[BLYP] Zr2PdN (R3m): DOS within ~0.2 eV of EF = 0.817 states/eV per atom, average Fermi velocity = 2.504 10⁵ m/s
[AM05] VPd2Au (P4/mmm), under uniaxial strain of +1.5% in the [100] direction: DOS within ~0.2 eV of EF = 0.879 states/eV per atom, average Fermi velocity = 4.092 10⁵ m/s
[HSE06] SrIrO3 (Imma): DOS within ~0.2 eV of EF = 0.300 states/eV per atom
[HSE06] ZrCu2Ge (Fm-3m): DOS within ~0.2 eV of EF = 0.335 states/eV per atom, average Fermi velocity = 6.371 10⁵ m/s
[HSE06] MgAu4Sn (F-43m): DOS within ~0.2 eV of EF = 0.227 states/eV per atom
[GGA-PBEsol] In8SnPb (C2/m), -2.4% biaxial (010) strain at constant perpendicular cell length: DOS within ~0.2 eV of EF = 0.430 states/eV per atom, energy difference ΔE with respect to the unstrained lattice = 9.753 meV/atom, half-trace of the in-plane stress tensor (compression negative) = -2.671 GPa
[LDA] CaCrMnP2 (I-4m2): DOS within ~0.2 eV of EF = 0.786 states/eV per atom, spin polarization near EF = -3.30 %, maximum local spin moment = 1.277 Bohr magnetons
[GGA-PBEsol] V2CuRuNi2Ga2 (C222): DOS within ~0.2 eV of EF = 0.850 states/eV per atom
[HSE06] Ni3Ge (P63/mmc): DOS within ~0.2 eV of EF = 0.308 states/eV per atom
[r²SCAN] CGe2 (I41/amd): DOS within ~0.2 eV of EF = 0.092 states/eV per atom
[LDA] Rh2CuSi (Fm-3m): DOS within ~0.2 eV of EF = 0.377 states/eV per atom, average Fermi velocity = 5.338 10⁵ m/s
[HSE06] rock salt GaTe, biaxially strained by +2.25% in the (001) plane: DOS within ~0.2 eV of EF = 0.416 states/eV per atom, average Fermi velocity = 10.34 10⁵ m/s, energy difference ΔE with respect to the unstrained lattice = 1.331 meV/atom, half-trace of the in-plane stress tensor (compression negative) = 1.084 GPa
[SG4] Ni3In2Sb (P6/mmm): DOS within ~0.2 eV of EF = 0.662 states/eV per atom
[r2SCAN-L] AuIn2 (P4/mmm): DOS within ~0.2 eV of EF = 0.392 states/eV per atom
[HSE06] MgTiGa2 (P4/mmm), +1.6% axial strain along [001] at fixed cross-section: DOS within ~0.2 eV of EF = 0.282 states/eV per atom, average Fermi velocity = 6.837 10⁵ m/s, energy difference ΔE with respect to the unstrained lattice = 2.241 meV/atom, axial stress under uniaxial loading (tensile positive) = 2.710 GPa
[LDA] Co2ZrGe2 (I4/mmm), +1.6% biaxial strain in the (110) plane: DOS within ~0.2 eV of EF = 0.608 states/eV per atom, energy difference ΔE with respect to the unstrained lattice = 7.963 meV/atom, half-trace of the in-plane stress tensor (compression negative) = 5.647 GPa
[r²SCAN] Hf4ZnSnO2 (P-6m2) (remark: doubtful: it relaxed to a cell whose proportions differ from the given one's by over 8%): DOS within ~0.2 eV of EF = 0.477 states/eV per atom
[SCAN] Ge5Si2C (P3m1), -0.75% uniaxial strain along [11-20]: DOS within ~0.2 eV of EF = 0.065 states/eV per atom
[AM05] Cu2Fe2Te3S (C2) (remark: not the ground state): DOS within ~0.2 eV of EF = 0.825 states/eV per atom, spin polarization near EF = -20.29 %, maximum local spin moment = 2.273 Bohr magnetons
[LDA] Ti5Pd (Cmmm), +1% uniaxial strain along [100]: DOS within ~0.2 eV of EF = 1.443 states/eV per atom
[GGA-PBEsol] VZn (P21/m): DOS within ~0.2 eV of EF = 0.908 states/eV per atom, arithmetic mean of the Voigt and Reuss shear moduli = 69.16 GPa, Young's modulus (Voigt–Reuss–Hill average) = 180.7 GPa, intraband plasma frequency ωp (isotropic average) = 4.004 eV, product of resistivity and electron mean free path, averaged over directions = 10.01 10⁻¹⁶ Ω m², Hill-averaged Poisson ratio = 0.306
[PBEsol+D3(BJ)] TiSe (P63/mmc): DOS within ~0.2 eV of EF = 0.498 states/eV per atom, average Fermi velocity = 2.571 10⁵ m/s
[GGA-PBEsol] LaPt4Zn (P-6m2): DOS within ~0.2 eV of EF = 0.681 states/eV per atom, arithmetic mean of the Voigt and Reuss shear moduli = 59.50 GPa, Young's modulus (Voigt–Reuss–Hill average) = 160.7 GPa, elastic constant C11 = 273.2 GPa, elastic constant C12 = 131.5 GPa, elastic constant C13 = 119.3 GPa
[LDA] ZrNbVW (F-43m): DOS within ~0.2 eV of EF = 1.453 states/eV per atom, average Fermi velocity = 4.362 10⁵ m/s
[MS-B86bl] WC-type TaN, biaxially strained by -1.5% in the (10-10) plane: DOS within ~0.2 eV of EF = 0.027 states/eV per atom, energy difference ΔE with respect to the unstrained lattice = 13.01 meV/atom, half-trace of the in-plane stress tensor (compression negative) = -12.78 GPa
[GGA-PBEsol] Ti2Ru3Al (P4/mmm): DOS within ~0.2 eV of EF = 0.434 states/eV per atom, intraband plasma frequency ωp (isotropic average) = 4.972 eV, in-plane Drude plasma frequency = 5.013 eV, Drude plasma energy ħω_p along the c axis = 4.890 eV, product of resistivity and electron mean free path, averaged over directions = 11.67 10⁻¹⁶ Ω m², resistivity–mean free path product in the basal plane = 13.36 10⁻¹⁶ Ω m²
[r2SCAN+D3(BJ)-ATM] MgScInGa (Pmmm): DOS within ~0.2 eV of EF = 0.290 states/eV per atom, average Fermi velocity = 8.039 10⁵ m/s, intraband plasma frequency ωp (isotropic average) = 5.216 eV, product of resistivity and electron mean free path, averaged over directions = 15.90 10⁻¹⁶ Ω m²
[optB88-vdW] SrFe2C2 (I4/mmm): DOS within ~0.2 eV of EF = 0.589 states/eV per atom
[HISS+SOC] ZrTa2TiB4 (Pmm2): DOS within ~0.2 eV of EF = 0.254 states/eV per atom
[rSCAN] Au5ZnAl2 (Cmmm): DOS within ~0.2 eV of EF = 0.190 states/eV per atom
[rMS-RPBEl] HfZrTi2As2 (I4mm), at 5 GPa: DOS within ~0.2 eV of EF = 0.473 states/eV per atom
[rVV10] Au3Ag2 (C2/m), P = 8 GPa: DOS within ~0.2 eV of EF = 0.259 states/eV per atom